First-principles data

* Sr2GdMoO6 [P21/c], (001) surface: r²SCAN γ_surf 1.03 J/m2
* orthorhombic Zn2RhCe(1 3 0) surface [Cmcm]: r²SCAN γ_surf 1.26 J/m2
* tetragonal Al5MgLi2(1 0 1) surface [I4/mmm]: r²SCAN γ_surf 0.72 J/m2
* Zr6Ni16Si7 [Fm-3m], (331) surface, no spin: r²SCAN γ_surf 2.46 J/m2
* tetragonal AlZn2CuSe4(1 0 2) surface [I-42m]: r2SCAN+rVV10 γ_surf 0.62 J/m2
* ZrW2 [Fd-3m], (111) surface: PBEsol γ_surf 3.33 J/m2
* Cd2V2O7 [C2/m], (021) surface: r²SCAN γ_surf 0.65 J/m2
* monoclinic Ba3In2As4O16(1 1 0) surface [P2_1/c]: r²SCAN (remark: may be polar) γ_surf 0.76 J/m2
* monoclinic Ti5ZrMg4O16(1 0 -1) surface [Cm]: r²SCAN γ_surf 1.14 J/m2
* orthorhombic HgPrCsSe3(1 3 0) surface [Cmcm]: r2SCAN+rVV10 γ_surf 0.39 J/m2
* hexagonal InAgSc(20-21) surface [P-62m]: r²SCAN (remark: perhaps lowered by a distortion) γ_surf 1.11 J/m2
* orthorhombic NbTi2Si(0 1 0) surface [Cmcm]: r²SCAN γ_surf 2.24 J/m2
* monoclinic Nb3Ca2O8(1 0 0) surface [C2/m]: r²SCAN γ_surf 0.95 J/m2
* orthorhombic NiTi3C(0 2 3) surface [Cmcm], no spin: r²SCAN γ_surf 2.34 J/m2
* rhombohedral Co17Zr2(0001) surface [R-3m]: r²SCAN γ_surf 2.37 J/m2
* tetragonal V8Y7AsO32(1 0 3) surface [I-4]: r²SCAN γ_surf 0.90 J/m2
* hexagonal In2SrAs2(0001) surface [P6_3/mmc]: r2SCAN+rVV10 γ_surf 1.00 J/m2
* tetragonal Pd4CaSb2(2 0 1) surface [P4_2/mnm]: r²SCAN γ_surf 0.98 J/m2
* Rb3ScV2O8 [P-3m1], (01-12) surface: r²SCAN γ_surf 0.46 J/m2
* trigonal Hf2N2S(0001) surface [P-3m1]: r2SCAN+rVV10 γ_surf 1.38 J/m2
* monoclinic Hf5ScN5(2 0 -1) surface [C2/m]: LDA γ_surf 1.93 J/m2
* AgCd2InSe4 [I-42m], (110) surface: r2SCAN+rVV10 γ_surf 0.47 J/m2
* orthorhombic Ir3TiMg2(1 0 0) surface [Cmmm]: r²SCAN γ_surf 2.28 J/m2
* hexagonal Al9NiCa(10-11) surface [P6_3/mmc], no spin: r²SCAN γ_surf 0.93 J/m2
* monoclinic Zr8C2O(0 0 1) surface [C2/m]: r2SCAN+rVV10 γ_surf 1.92 J/m2
* tetragonal AgPt4(1 1 0) surface [I4/m]: r²SCAN γ_surf 1.84 J/m2
* monoclinic Ti6GaN3(1 0 -1) surface [P2_1/m]: r²SCAN γ_surf 2.00 J/m2
* orthorhombic RuV2Ge(0 1 3) surface [Ama2]: r²SCAN γ_surf 2.43 J/m2
* rhombohedral Zr8O3N2(01-12) surface [R-3m]: r²SCAN γ_surf 1.49 J/m2
* tetragonal ZnNd2Sb4(1 1 3) surface [P-4m2]: r2SCAN+rVV10 γ_surf 0.91 J/m2
* CdBe4Te5 [I-4m2], (101) surface: r²SCAN (remark: may be polar) γ_surf 0.44 J/m2
* monoclinic WNiO4(1 1 -1) surface: r2SCAN+U γ_surf 0.92 J/m2